DFT results

a free-standing (110) film of 6 cation layers cut from tetragonal (P42/nmc) Hf0.5Zr0.5O2, indexed on a 3.6 × 3.6 × 5.2 Å cell, Hf and Zr in alternate planes, with 1 × (O added as a peroxide) on each face per 26 Å² cell by LDA on r2SCAN+rVV10 geometries (remark: not checked against measurements) -> relative energy of the parent bulk polymorph, referenced to bulk monoclinic P21/c 84.7 meV per cation
a free-standing (111) film of 2 cation layers cut from cubic (Fm-3m) ZrO2, bare, held to its symmetry by HSE06 on r2SCAN+rVV10 geometries (remark: not checked against measurements) -> relative energy of the parent bulk polymorph, referenced to bulk monoclinic P21/c 169.9 meV per cation
free-standing (112) slab of tetragonal (P42/nmc) HfO₂ with 8 cation layers, Miller indices refer to a 3.6 × 3.6 × 5.2 Å cell, 2 O per 36 Å² cell on each surface replaced by 2 F each by PBEsol on r2SCAN+rVV10 geometries (remark: not checked against measurements) -> relative energy of the parent bulk polymorph, referenced to bulk monoclinic P21/c 134.8 meV per cation